First-principles data

[our DFT code (PBEsol)] Si: silicon with 1 B and 3 N added, and 3 Si removed, structure 4c43e3: energy from the start = 0.13 eV
[VASP (PBE, half hole)] H–Si(O)(O)–O–Si(CH2)–CH3 dimers at +0.5% strain: O 1s shift = -0.20 eV, Si 2p shift of the right atom = 1.29 eV
[r²SCAN] Lu2HfO5 (Imm2): volume = 13.1 Å³/atom
[r²SCAN] Ir1 Li1 Lu2 (Fm-3m), species: O2: energy given off on taking up O2 = 12.01 eV per molecule, mass that the first step takes up as O2 = 5.8 %
[r²SCAN] Hf2MnInPb2 (P4/mmm): formation energy = 0.03 eV/atom
[PET-MAD] Al1 Ba1 Ge1 (P-6m2), (10-11) facet: transition-state energy for splitting NH3 by a learned potential, which relaxed the structures = 0.27 eV, adsorption energy of whole NH3 by a learned potential, which relaxed the structures = -0.69 eV, energy of NH3's fragments side by side by a learned potential, which relaxed the structures = -0.52 eV
[our DFT code (r²SCAN, Freysoldt)] three-coordinated O vacancy next to Ti and Sc dopants in HfO2 (Δμ(O) = −3 eV): depth of the first electron = 1.61 eV, relaxation energy of the first electron = 0.996 eV, binding energy = 1.36 eV
[r²SCAN ΔSCF with a full core hole] +1% strained Cl-Si(O)-Si-Br surface dimer: Si 2p shift of the right atom = 0.73 eV
[r²SCAN] H2 Hf2 Pd1 (I4/mmm), (1 0 3) facet: surface energy = 1.58 J/m2
[VASP (PBEsol with hybrid band edges)] Ge, doped with 10^20.15 cm⁻³ Ga, grown at 520 °C with 10^−1 bar of hydrogen, annealed at 300 °C (remark: in holes, at the solubility limit): log10 of the doping limit per cm³ = 20.29
[r²SCAN] Ca1 Pd6 Tl1 (Pmma): volume = 16.8 Å³/atom
[r²SCAN+rVV10] Cl4 In1 Tl3 (Im-3m), neutral vacancy on the Cl sublattice, Cl-rich: formation energy = 3.35 eV
[GGA-PBEsol] Ho3 Pt1 Ru2 (P-3m1) (remark: 4f moments left out): net magnetic moment = 0.00 μB/atom
[VASP (PBEsol)] GaSb, doped with 10^19.72 cm⁻³ Be, grown at 700 °C with anion share 1 (remark: in holes, at the solubility limit): log10 of the doping limit per cm³ = 20.56
[r²SCAN+rVV10] Cd1 Hg1 O2 (C2/m): density = 9.52 g/cm³, energy above competing phases = -13 meV/atom, cohesive energy = 2.84 eV/atom
[r²SCAN] AcInGe (P3m1), (01-11) surface: surface energy = 0.80 J/m2